Task: estimate the rev-vdW-DF2 result for the band of the bend of OH bonded to Hf (3 modes per cell) on hydroxylated monoclinic HfO₂(-111) with terminal OH, bridging OH and H₂O densities of 2.3, 2.3 and 2.3 nm⁻² respectively (1.3 nm² per periodic cell) (remark: such values missed their lab check in r2SCAN+rVV10).
Answer: intensity-weighted mean harmonic frequency 701 cm-1

Q: What does PBEsol on r2SCAN geometries give for an extra Ir atom in amorphous TiSi (relaxed from the largest voids, mean over sites) (remark: the same calculation in r2SCAN missed its lab check; a learned potential made the glass; single hops understate the barrier to diffusion)?
A: The min Em (single hop) is 1.76 eV and the solution energy at the easiest hop's saddle against bulk Ir is 0.48 eV.

Q: What does harmonic transition-state theory on RPBE//rev-vdW-DF2 give for the reaction CH3CHC* → CH2CHC* + H* on Co(0001)?
A: The base-10 logarithm of the forward reaction rate constant in s⁻¹ at 200 °C is 2.0, the base-10 logarithm of the forward reaction rate constant in s⁻¹ at 300 °C is 3.9, the base-10 logarithm of the forward reaction rate constant in s⁻¹ at 400 °C is 5.2 and the log10(k_rev/s⁻¹) at 300 °C, per site at unit coverages is 6.6.

Task: estimate the DD-PBE0 + transition-state theory with r2SCAN prefactors result for oxygen vacancy in amorphous indium–zinc oxide (In:Zn atomic ratio 1:2) (156-atom supercell, sample 1) (remark: a learned potential made the glass; not checked against measurements).
Answer: activation energy of the defect diffusion coefficient, charge +2, 100–400 °C 1.38 eV and log D0 (base 10, D0 in cm²/s) from the Arrhenius relation D = D0 exp(-Ea/kT), q = +2, 100 to 400 °C -1.1

Task: estimate the r2SCAN+rVV10 result for zinc blende AlN with Mg on 12.5% of the cation sites and Mo on 4.17% of the cation sites (stress-free, one quasi-random Al40Mg6Mo2N48 cell).
Answer: average Bader charge per Al atom 2.49 e, average Bader charge per Mg atom 1.69 e, average Bader charge per Mo atom 2.25 e and average Bader charge per N atom -2.38 e

Task: estimate the DFT (PBEsol) result for Rh self-diffusion along the coincidence interface of Rh(111) with bcc Ta(110) (6:5 coincidence cell, rotation angle 19.5°, Ta strained by -0.4% and -2.4%) (remark: the same calculation in r2SCAN missed its lab check; an idealized interface; metastable, as the host can rebuild around the defect; the defect probably lies lower away from the interface).
Answer: activation energy in the easiest direction minus the bulk value -0.58 eV

Q: What does RPBE//rev-vdW-DF2 give for CNH* dissociation into NH* and C* on the Ru/Si-terminated (110) surface of CsCl-type RuSi?
A: The intrinsic activation energy of the surface step, from the adsorbed reactant is 2.37 eV.

Task: estimate the r2SCAN on an unrelaxed geometry taken from a crystal result for gaseous Cu(C4H2Cl6N3)2 (C4H2Cl6N3 has SMILES N=C(N=C([NH-])C(Cl)(Cl)Cl)C(Cl)(Cl)Cl) (from the crystal with space group P-1, 1 formula unit per primitive cell).
Answer: energy of the S = 3/2 state relative to the S = 1/2 state 307 kJ/mol

Q: What does PBEsol on r2SCAN+rVV10 geometries give for perovskite BaTiO3 with 2 Hf for Ti in 8 formula units (one quasi-random cell, stress-free, space group Cm, pseudocubic axes a ≤ b ≤ c) (remark: not checked against measurements)?
A: The average Born effective charge of Ba along the a axis is 2.77 e, the mean Born effective charge Z*bb of Ba is 2.77 e, the site-averaged BEC of Ba along c is 2.83 e, the average Born effective charge of Hf along the a axis is 6.60 e, the mean Born effective charge Z*bb of Hf is 6.60 e and the site-averaged BEC of Hf along c is 5.97 e.

Task: estimate the DFT-LDA result for SrTiO₃ (perovskite, 4 f.u. cell, 1 Ta in place of Ti, 1 N in place of O) (most favorable arrangement found, cell and ions relaxed, space group P4, referred to pseudo-cubic axes a ≤ b ≤ c) (remark: not checked against measurements; the cell is polar, so this may be a frozen ferroelectric's response; omits the quantum motion that keeps real SrTiO3 non-polar; includes local shifts around the defects).
Answer: P_ion (formal charges) 6.4 μC/cm²

Task: estimate the DD-PBE0 on HSE06 geometries result for B incorporated on the Ga sublattice next to a vacancy on the Ga sublattice (B_{Ga}–V_{Ga}) in wurtzite GaN (charge -1, spin 1, about C1 symmetry, nucleus: Ga with 4 N at 1.93 to 1.99 Å, 1.99 Å from the atom with the most spin).
Answer: nuclear quadrupole coupling constant (NQCC) of gallium-69 17.7 MHz and spin-up minus spin-down electron count in the atom's Voronoi cell -0.006 electrons

Q: What does DFT (r2SCAN) give for a Zn atom (bonded to 6 O; 3.46 Å from the defect) at an O vacancy (charge +2; the missing O was bonded to 2 In and 2 Ga; nearest metals Ga at 2.0 Å, Ga at 2.3 Å, In at 2.5 Å, In at 2.5 Å and Ga at 3.0 Å) in amorphous InGaZnO4 (cooled at 3 K/ps) (remark: such values missed their lab check; a learned potential made the glass)?
A: The C_Q(⁶⁷Zn) is 9.9 MHz and the η (EFG) is 0.36.

Task: estimate the HSE06 + Boltzmann transport with a constant mean free path result for Fe3C-type Pt₃Si (r2SCAN-optimized geometry with lattice parameters c < a < b) (remark: the same calculation in r2SCAN missed its lab check).
Answer: effective carrier density derived from the magnitude of the averaged Hall coefficient at 295 K 1.67 ×10²² cm⁻³ and μ_Hall/ℓ (T = 295 K, MFP ℓ in nm) 1.25 cm²/Vs

Q: What does r2SCAN+rVV10 give for a freestanding ZrO₂ membrane with (110) faces and 10 cation layers, derived from the polar oIII polymorph (Pca2_1) (c as the polar axis, unpassivated) (remark: not checked against measurements)?
A: The mean QTAIM charge of the cations in cation plane 1 from the surface (top and bottom averaged) is 2.59 e, the mean QTAIM charge of the cations in cation plane 2 from the surface (top and bottom averaged) is 2.67 e, the mean QTAIM charge of the cations in cation plane 3 from the surface (top and bottom averaged) is 2.68 e, the mean QTAIM charge of the cations in cation plane 4 from the surface (top and bottom averaged) is 2.68 e and the mean QTAIM charge of the cations in cation plane 5 from the surface (top and bottom averaged) is 2.68 e.

Q: What does LAK on r2SCAN geometries give for an In atom (neighbours O at 2.07, 2.14, 2.14, 2.21 and 2.27 Å; nearest metal Ga at 2.98 Å; 2.26 Å from the defect) at an O vacancy (charge +1; the missing O was bonded to 3 In and 1 Zn; nearest metals In at 2.1 Å, In at 2.3 Å, Zn at 2.6 Å, In at 2.7 Å and Zn at 2.9 Å) in a-InGaZnO (In:Ga:Zn = 3:1:1) (remark: a learned potential made the glass; it may ionize in a larger cell; this form is never the stable one in HSE06)?
A: The Ns↑ − Ns↓ in the atom's PAW sphere is 0.035 electrons, the p-electron spin moment of the atom within its PAW sphere is 0.018 electrons and the d component of the site-projected spin magnetisation (PAW sphere) is 0.003 electrons.

Task: estimate the DFT (r2SCAN) result for Ge on Si's site next to interstitial H in diamond cubic Si (Fd-3m) (charge +1) (remark: such values missed their lab check; one k-point can split like atoms by about 0.3 eV; the frozen core may make Si's shifts 10 to 20% too large).
Answer: Si 2p binding energy shift relative to defect-free bulk in the initial-state approximation (single atom 4.3 Å from the defect centre) 0.31 eV